Computed values

Crystal  Space group  System  Functional  Remark  ¹⁷⁷Hf A-tensor eigenvalue of smallest magnitude [MHz]  ¹⁷⁷Hf principal hyperfine coupling constant (middle by magnitude) [MHz]  ¹⁷⁷Hf principal hyperfine coupling constant (largest in magnitude) [MHz]
monoclinic HfO2  P21/c  F on O's site next to S on O's site, charge 0, spin 1/2, on the O site with 3 Hf at a mean 2.08 Å and the O site with 3 Hf at a mean 2.08 Å, about C1 symmetry, nucleus: Hf with 6 O at 2.03 to 2.32 Å and 1 S at 2.40 Å, 4.45 Å from the atom with the most spin  HSE06  hardly checked against measurements for such a metal; this charge is never the stable one; the orbital term is left out, and may be large; the isotropic part lacks core polarization  10.4  10.6  12.0